Relaxed structures from a DFT study of a vacancy of Se next to a vacancy of Se in ZnSe (F-43m)

They can include metastable forms and reference structures, such as a clean host or a free molecule. Learned potentials proposed many of the starting structures, and made any amorphous part.

A periodic cell (Se126Zn128), relaxed in r2SCAN:
254
Lattice="-11.3332 11.3332 11.3332 11.3332 -11.3332 11.3332 11.3332 11.3332 -11.3332" pbc="T T T"
Zn 8.499 11.341 -8.499
Se 9.92 7.084 -7.084
Zn 5.661 5.664 -5.662
Zn 11.339 5.668 -5.665
Zn 16.994 5.662 -5.664
Zn 8.496 8.501 -5.672
Zn 14.162 8.499 -5.671
Zn 8.451 14.164 -5.702
Zn 5.675 16.97 -5.636
Se 7.084 7.081 -4.253
Se 9.915 9.918 -4.255
Se 15.585 4.244 -4.24
Se 9.923 4.251 -4.246
Se 12.759 7.082 -4.242
Se 4.249 9.916 -4.248
Se 7.077 12.748 -4.248
Zn 17.013 2.846 -2.809
Zn 2.831 5.66 -2.819
Zn 8.497 5.664 -2.833
Zn 14.176 5.662 -2.819
Zn 5.666 8.499 -2.833
Zn 11.328 8.498 -2.839
Zn 2.828 11.327 -2.822
Zn 8.493 11.33 -2.836
Zn 5.656 14.165 -2.832
Se 4.248 1.42 -1.417
Se 7.085 4.235 -1.424
Se 12.746 4.237 -1.423
Se 1.396 4.273 -1.385
Se 4.26 7.073 -1.417
Se 9.918 7.08 -1.419
Se 1.415 9.93 -1.404
Se 7.082 9.915 -1.414
Se 12.744 9.917 -1.421
Se 4.25 12.747 -1.414
Se 9.911 12.744 -1.41
Se 1.408 15.574 -1.405
Se 7.077 15.581 -1.414
Zn -0.001 0.02 0.004
Zn 17.011 0.022 0.007
Zn 2.829 2.845 0.001
Zn 8.509 2.792 -0.04
Zn 14.174 2.839 0.003
Zn 5.67 5.655 0.001
Zn 11.329 5.653 -0.003
Zn 2.82 8.475 -0.014
Zn 8.5 8.496 -0.002
Zn 14.146 8.486 -0.007
Zn 5.657 11.327 0.007
Zn 11.328 11.326 0.007
Zn 2.828 14.156 0.006
Zn 8.493 14.17 0.004
Zn 0.001 17.005 0.002
Zn 5.658 17.002 -0.002
Zn -0.005 5.667 0.093
Zn -0.123 11.071 0.263
Se 4.25 -1.407 1.409
Se 9.915 -1.413 1.411
Se 15.583 -1.409 1.407
Se 21.248 -1.411 1.413
Se 1.403 1.444 1.429
Se 7.075 1.42 1.408
Se 12.748 1.414 1.405
Se 18.426 1.443 1.429
Se 9.908 4.227 1.396
Se 4.219 4.282 1.428
Se 15.588 4.258 1.429
Se 7.088 7.077 1.416
Se 12.74 7.073 1.42
Se 4.236 9.918 1.416
Se 9.915 9.909 1.424
Se 1.415 12.737 1.404
Se 7.082 12.747 1.419
Se -1.416 15.587 1.422
Se 4.249 15.582 1.418
Se 1.423 18.42 1.414
Se 1.326 7.192 1.452
Se -1.478 4.441 1.605
Zn 0.008 9.342 1.991
Zn 5.662 -2.828 2.828
Zn 11.333 -2.825 2.831
Zn 16.995 -2.827 2.828
Zn 2.827 0.011 2.826
Zn 8.496 0.006 2.826
Zn 14.174 0.012 2.832
Zn 11.334 2.831 2.825
Zn -0.055 2.874 2.803
Zn 5.657 2.852 2.821
Zn 8.507 5.657 2.828
Zn 14.172 5.675 2.849
Zn 2.797 5.766 2.807
Zn 5.674 8.519 2.815
Zn 11.327 8.488 2.845
Zn 8.5 11.335 2.837
Zn 0.039 14.173 2.801
Zn 5.666 14.167 2.834
Zn -2.836 17.004 2.835
Zn 2.836 16.999 2.833
Zn 0 19.836 2.825
Zn 17.034 2.873 2.859
Zn 2.82 11.348 2.858
Zn -3.072 11.555 3.091
Zn -2.583 6.132 3.412
Se 1.326 9.881 4.141
Se 9.92 -4.249 4.249
Se 1.417 -1.413 4.246
Se 7.082 -1.414 4.248
Se 12.756 -1.413 4.246
Se 18.413 -1.414 4.246
Se -1.418 1.425 4.249
Se 4.253 1.423 4.247
Se 9.916 1.416 4.247
Se 15.59 1.433 4.248
Se -4.214 4.31 4.244
Se 1.415 4.274 4.222
Se 4.264 7.095 4.238
Se -4.252 15.579 4.25
Se 4.252 -4.247 4.251
Se 7.088 4.245 4.252
Se 12.744 4.247 4.251
Se 9.916 7.066 4.268
Se -4.177 9.81 4.26
Se 7.088 9.918 4.256
Se 12.74 9.913 4.26
Se -1.379 12.764 4.259
Se 4.26 12.75 4.26
Se 1.422 15.583 4.256
Zn -2.583 7.921 5.201
Zn 2.797 8.526 5.567
Zn 8.498 -2.835 5.662
Zn 14.169 -2.833 5.668
Zn -0.005 0.004 5.659
Zn 5.675 0.004 5.668
Zn 11.334 -0.002 5.662
Zn 16.991 0.002 5.665
Zn 2.839 2.841 5.657
Zn 8.507 2.831 5.674
Zn 14.154 2.826 5.672
Zn 11.328 5.639 5.694
Zn 5.674 5.672 5.661
Zn 8.507 8.506 5.677
Zn 14.172 8.484 5.658
Zn -0.005 11.241 5.667
Zn -5.626 11.269 5.652
Zn 5.67 11.333 5.679
Zn -2.827 14.176 5.678
Zn 2.831 14.153 5.674
Zn 8.497 14.166 5.669
Zn 0.142 5.477 5.856
Se -1.478 9.728 6.893
Se -4.214 7.089 7.023
Se 12.756 -4.256 7.083
Se 7.082 -4.249 7.087
Se 4.245 -1.41 7.081
Se 9.918 -1.421 7.08
Se 1.415 1.427 7.075
Se 7.097 1.408 7.099
Se 12.741 1.406 7.092
Se -1.463 4.229 7.105
Se 9.927 4.206 7.128
Se 15.561 4.24 7.093
Se 4.255 4.254 7.08
Se 1.415 7.111 7.06
Se 7.088 7.081 7.088
Se 12.744 7.083 7.087
Se -7.078 9.905 7.076
Se 4.219 9.905 7.052
Se 9.908 9.937 7.107
Se -4.233 12.719 7.062
Se 1.396 12.719 7.06
Se 7.085 12.758 7.098
Se -7.082 15.573 7.089
Zn -2.796 11.208 8.38
Zn 11.332 -8.493 8.528
Zn 8.506 -5.677 8.491
Zn 5.643 -2.841 8.49
Zn 11.372 -2.801 8.494
Zn 2.825 0.004 8.497
Zn 8.544 0.013 8.512
Zn -0.005 2.82 8.514
Zn 5.674 2.834 8.5
Zn -2.882 5.702 8.503
Zn 2.839 5.677 8.492
Zn 8.507 5.659 8.503
Zn 14.154 5.661 8.507
Zn -5.632 8.475 8.46
Zn -0.055 8.53 8.459
Zn 5.657 8.512 8.481
Zn 11.334 8.508 8.502
Zn -8.492 11.33 8.495
Zn 2.829 11.332 8.489
Zn 8.509 11.373 8.542
Zn -5.653 14.142 8.487
Zn -0.001 14.138 8.493
Zn 11.329 2.76 8.573
Se 7.1 -7.062 9.948
Se 4.268 -4.257 9.944
Se 9.954 -4.259 9.903
Se 7.072 -1.396 9.914
Se 4.248 1.419 9.915
Se 7.097 4.234 9.925
Se 1.415 4.259 9.906
Se -7.077 7.085 9.901
Se -1.418 7.084 9.908
Se 4.253 7.086 9.91
Se 9.916 7.087 9.918
Se -9.918 9.928 9.92
Se -4.24 9.905 9.89
Se 1.403 9.904 9.89
Se 7.075 9.926 9.913
Se -1.433 12.686 9.854
Se 4.248 12.75 9.913
Se 9.9 -9.854 9.981
Se 9.959 1.294 10.039
Zn 8.261 -3.091 11.112
Zn 5.622 -0.016 11.35
Zn 2.825 2.836 11.329
Zn 8.544 2.822 11.32
Zn -0.005 5.675 11.329
Zn 5.675 5.665 11.329
Zn -8.492 8.502 11.321
Zn -2.834 8.5 11.326
Zn 2.827 8.507 11.323
Zn 8.496 8.508 11.328
Zn -5.655 11.327 11.312
Zn -0.001 11.33 11.314
Zn 5.707 -5.651 11.397
Zn 8.537 -8.379 11.458
Se 1.411 1.422 12.749
Se 7.072 1.419 12.73
Se -1.418 4.255 12.748
Se 4.245 4.253 12.744
Se -4.253 7.087 12.747
Se 1.417 7.087 12.746
Se 7.082 7.086 12.747
Se 4.213 -1.417 12.751
Se 7.156 -4.26 12.856
Zn 5.66 -2.805 14.138
Zn 2.813 0.007 14.181
Zn -0.005 2.839 14.169
Zn 5.643 2.844 14.174
Zn -2.837 5.672 14.165
Zn 2.829 5.671 14.168
Se 4.269 -4.25 15.583
Se -1.416 1.419 15.587
Se 4.268 1.389 15.59
Se 1.426 4.242 15.585
Se -4.249 4.253 15.585
Se 4.252 7.083 15.581
Zn -0.004 0.003 17.013
Zn 2.843 2.819 17.004
Zn 0.006 5.665 16.998
Se 1.413 1.423 18.43
Se -1.41 4.246 18.416
